Q: What does r2SCAN with HSE06 band edges give for Tiᵢ in Ti₃O₃N₂ [Cm] (μi fixed by the host's decomposition phases)?
A: The formation energy with Fermi level in mid gap is -0.93 eV.

Task: estimate the r2SCAN with HSE06 band edges result for Pr_Cd in Cd₂BeO₃ [Cmc2₁] (at the chemical potential limit most favorable to the defect) (remark: further charges may be stable).
Answer: formation energy with Fermi level in mid gap -0.66 eV

Q: What does r2SCAN with HSE06 band edges give for Mn_Zn in Sr₂ZnN₂ [I4/mmm] (at the chemical potential limit most favorable to the defect)?
A: The formation energy with Fermi level in mid gap is 0.93 eV.

Q: What does r2SCAN with HSE06 band edges give for Mn on Ge's site in Ge(SeO3)2 [Pa-3] (in the growth that favours it most) (remark: further charges may be stable)?
A: The formation energy with Fermi level in mid gap is 0.12 eV.

Q: What does r2SCAN+rVV10 with HSE06 band edges give for N_Ge in Ba₂GaGeN [P2₁/m] (at the chemical potential limit most favorable to the defect) (remark: further charges may be stable)?
A: The formation energy with Fermi level in mid gap is 1.14 eV.

Task: estimate the r2SCAN with HSE06 band edges result for Zr on Hf's site in HfZrO4 [Cmmm] (in the growth that favours it most).
Answer: formation energy with Fermi level in mid gap 0.06 eV

Q: What does r2SCAN with HSE06 band edges give for N on O's site in La2SiO4Se [Pbcm] (site 8e at 0.45 0.23 0.62, in the growth that favours it most)?
A: The formation energy with Fermi level in mid gap is 0.00 eV.

Q: What does r2SCAN with HSE06 band edges give for Cl on O's site in YSc3O6 [P21/m] (site 2e at 0.12 0.25 0.96, in the growth that favours it most) (remark: further charges may be stable)?
A: The formation energy with Fermi level in mid gap is 0.42 eV.

Q: What does r2SCAN with HSE06 band edges give for B on Si's site in MnAlSi [I4mm] (in the growth that favours it most) (remark: further charges may be stable)?
A: The formation energy with Fermi level in mid gap is 1.53 eV.

Q: What does r2SCAN with HSE06 band edges give for Nb on Te's site in gamma-TeO2 [P212121] (in the growth that favours it most) (remark: further charges may be stable)?
A: The formation energy with Fermi level in mid gap is 1.68 eV.

Q: What does r2SCAN with HSE06 band edges give for Znᵢ in spinel zinc gallium oxide (at the chemical potential limit most favorable to the defect) (remark: further charges may be stable)?
A: The formation energy with Fermi level in mid gap is 1.21 eV.

Task: estimate the r2SCAN with HSE06 band edges result for Ti_Al in TlAlSiO₄ [Pnma] (at the chemical potential limit most favorable to the defect) (remark: further charges may be stable).
Answer: formation energy with Fermi level in mid gap -0.49 eV

Q: What does r2SCAN with HSE06 band edges give for Mn on W's site in SrWON2 [P1] (site 1a at 0.1 0.16 0.61, in equilibrium with the phases into which the crystal would decompose) (remark: further charges may be stable)?
A: The formation energy with Fermi level in mid gap is 3.67 eV.

Q: What does r2SCAN with HSE06 band edges give for Cl_O in BT4 (BaTi₄O₉) [Pmmn] (lattice site 4e (0.25, 0.6, 0.94), growth environment where the defect forms most readily) (remark: further charges may be stable)?
A: The formation energy with Fermi level in mid gap is 0.59 eV.

Task: estimate the r2SCAN with HSE06 band edges result for Gd_Sn in cassiterite (tin(IV) oxide) (at the chemical potential limit most favorable to the defect) (remark: further charges may be stable).
Answer: formation energy with Fermi level in mid gap 2.71 eV

Q: What does r2SCAN+rVV10 with HSE06 band edges give for Cd vacancy in Cd4TeSe3 [P-43m] (in the growth that favours it most) (remark: further charges may be stable)?
A: The formation energy with Fermi level in mid gap is 1.93 eV.